compound & case & theory & remark & result \\
\hline
gaseous SnMe3(SiH3) & name: trimethyl(silyl)tin & PBE0-D3(BJ)//ωB97X-D3(BJ) & not checked against measurements; the ion is at best metastable & EA_ad -0.20 eV; vertical detachment energy of the anion 0.98 eV \\
gaseous SiH(CF3) & name: hydrido(trifluoromethyl)silicon & B2GP-PLYP-D3(BJ)//ωB97X-D3(BJ) & - & EA_ad 1.72 eV \\